First-principles data

Crystal & Space group & System & Method & Result & measured \\
\hline
MgRuP2 & R3m & at 3 GPa & PBE & a 3.781 Å; unit-cell edge length c 19.50 Å; density 3.865 g/cm3; mean distance to the closest neighbouring atom 2.301 Å; minimum first-shell distance around P 2.231 Å; longest P–neighbour distance in the first coordination sphere 2.504 Å & - \\
D022 VNi3 & I4/mmm & +1% uniaxial strain along [001] & PBEsol & a 3.468 Å; unit-cell edge length c 7.181 Å; density 8.729 g/cm3; mean distance to the closest neighbouring atom 2.452 Å; minimum first-shell distance around Ni 2.452 Å; longest Ni–neighbour distance in the first coordination sphere 2.496 Å & unstrained VNi3 (TiAl3 type (DO22), I4/mmm): a = 3.55 Å \\
Sn$_{3}$SiGe$_{5}$C$_{9}$ & No. 157 & under biaxial strain of +2% in the (0001) plane & PBEsol & a 5.872 Å; unit-cell edge length c 8.127 Å; density 5.853 g/cm3; mean distance to the closest neighbouring atom 1.995 Å; minimum first-shell distance around Ge 1.946 Å; longest Ge–neighbour distance in the first coordination sphere 2.084 Å & - \\
Bi$_{2}$Te$_{3}$ & - & 2D sheet & PBEsol & a 4.347 Å; mean distance to the closest neighbouring atom 3.080 Å; distance between the outermost atomic planes 7.505 Å & - \\